transition-state theory with Eckart tunneling on CCSD(T)//ωB97X-D3(BJ) gives the gas-phase protolysis TaBr2Cl3 + HCl → TaBrCl4 + HBr (remark: the same calculation in ωB97M-V missed its lab check on rates; its basis overbinds saddles with such heavy atoms, so the barrier is probably too low) a log10 k at 100 °C (high-pressure limit, k in cm³ molecule⁻¹ s⁻¹) of -16.1, a log10 k at 200 °C (high-pressure limit, k in cm³ molecule⁻¹ s⁻¹) of -15.6, a log10 k at 300 °C (high-pressure limit, k in cm³ molecule⁻¹ s⁻¹) of -15.2 and a log10 k at 400 °C (high-pressure limit, k in cm³ molecule⁻¹ s⁻¹) of -14.8. transition-state theory with Eckart tunneling on PW6B95-D3(BJ)//ωB97X-D3(BJ) gives the reaction of Zr(OH)3Cl with H2O to form Zr(OH)4 and HCl in the gas phase (remark: the same calculation in ωB97M-V missed its lab check on rates) a log10 k at 100 °C (high-pressure limit, k in cm³ molecule⁻¹ s⁻¹) of -17.2, a log10 k at 200 °C (high-pressure limit, k in cm³ molecule⁻¹ s⁻¹) of -16.4, a log10 k at 300 °C (high-pressure limit, k in cm³ molecule⁻¹ s⁻¹) of -15.8 and a log10 k at 400 °C (high-pressure limit, k in cm³ molecule⁻¹ s⁻¹) of -15.3. transition-state theory with Eckart tunneling on PBE0-D3(BJ)//ωB97X-D3(BJ) gives the gas-phase protolysis W((CH3)3CN)2(N(CH3)2)2 + HCOOH → W((CH3)3CN)2(N(CH3)2)(HCOO) + HN(CH3)2 (remark: the same calculation in ωB97M-V missed its lab check on rates; a lower saddle may exist; overstated, as the saddle lies below the reactants) a log10 k at 100 °C (high-pressure limit, k in cm³ molecule⁻¹ s⁻¹) of -11.5, a log10 k at 200 °C (high-pressure limit, k in cm³ molecule⁻¹ s⁻¹) of -12.4, a log10 k at 300 °C (high-pressure limit, k in cm³ molecule⁻¹ s⁻¹) of -13.0 and a log10 k at 400 °C (high-pressure limit, k in cm³ molecule⁻¹ s⁻¹) of -13.3. transition-state theory with Eckart tunneling on ωB97M-V//ωB97X-D3(BJ) predicts that the vapor-phase conversion of VCl4 and Al(CH3)3 into V(CH3)Cl3 and Al(CH3)2Cl by exchange of ligands (remark: not checked against measurements; part of the path wasn't followed, so the barrier may be higher; overstated, as the saddle lies below the reactants) has a log10 k at 100 °C (high-pressure limit, k in cm³ molecule⁻¹ s⁻¹) of -12.8, a log10 k at 200 °C (high-pressure limit, k in cm³ molecule⁻¹ s⁻¹) of -13.2, a log10 k at 300 °C (high-pressure limit, k in cm³ molecule⁻¹ s⁻¹) of -13.3 and a log10 k at 400 °C (high-pressure limit, k in cm³ molecule⁻¹ s⁻¹) of -13.4. transition-state theory with Eckart tunneling on PBE0-D3(BJ)//ωB97X-D3(BJ) gives the homogeneous gas reaction SiHCl3 + SiHCl → SiHCl2SiHCl2 (bond insertion) (remark: the same calculation in ωB97M-V missed its lab check on rates; may be far slower at low pressure) a log10 k at 100 °C (high-pressure limit, k in cm³ molecule⁻¹ s⁻¹) of -13.0, a log10 k at 200 °C (high-pressure limit, k in cm³ molecule⁻¹ s⁻¹) of -13.3, a log10 k at 300 °C (high-pressure limit, k in cm³ molecule⁻¹ s⁻¹) of -13.4 and a log10 k at 400 °C (high-pressure limit, k in cm³ molecule⁻¹ s⁻¹) of -13.5. transition-state theory with Eckart tunneling on PBE0-D3(BJ)//ωB97X-D3(BJ) predicts that the gas-phase protolysis W(OH)3Cl2 + H2O → W(OH)4Cl + HCl (remark: the same calculation in ωB97M-V missed its lab check on rates; a structure keeps a stray imaginary mode; strong spin-orbit coupling is left out) has a log10 k at 100 °C (high-pressure limit, k in cm³ molecule⁻¹ s⁻¹) of -15.6, a log10 k at 200 °C (high-pressure limit, k in cm³ molecule⁻¹ s⁻¹) of -15.1, a log10 k at 300 °C (high-pressure limit, k in cm³ molecule⁻¹ s⁻¹) of -14.8 and a log10 k at 400 °C (high-pressure limit, k in cm³ molecule⁻¹ s⁻¹) of -14.5. transition-state theory with Eckart tunneling on PBE0-D3(BJ)//ωB97X-D3(BJ) predicts that the gas-phase protolysis Pt(CH3)CpF2 + HF → PtCpF3 + CH4 (remark: the same calculation in ωB97M-V missed its lab check on rates) has a log10 k at 100 °C (high-pressure limit, k in cm³ molecule⁻¹ s⁻¹) of -43.0, a log10 k at 200 °C (high-pressure limit, k in cm³ molecule⁻¹ s⁻¹) of -36.6, a log10 k at 300 °C (high-pressure limit, k in cm³ molecule⁻¹ s⁻¹) of -32.4 and a log10 k at 400 °C (high-pressure limit, k in cm³ molecule⁻¹ s⁻¹) of -29.4. transition-state theory with Eckart tunneling on r2SCAN-D4//ωB97X-D3(BJ) predicts that the reaction of NbF5 with PH3 to form Nb(PH2)F4 and HF in the gas phase (remark: the same calculation in ωB97M-V missed its lab check on rates) has a log10 k at 100 °C (high-pressure limit, k in cm³ molecule⁻¹ s⁻¹) of -28.8, a log10 k at 200 °C (high-pressure limit, k in cm³ molecule⁻¹ s⁻¹) of -25.5, a log10 k at 300 °C (high-pressure limit, k in cm³ molecule⁻¹ s⁻¹) of -23.3 and a log10 k at 400 °C (high-pressure limit, k in cm³ molecule⁻¹ s⁻¹) of -21.7.